Simulation summary

crystal; space group; theory; electron effective mass m* [m_e]
monoclinic NaSbSe₂; C2/c, no. 15; r2SCAN+rVV10; 0.27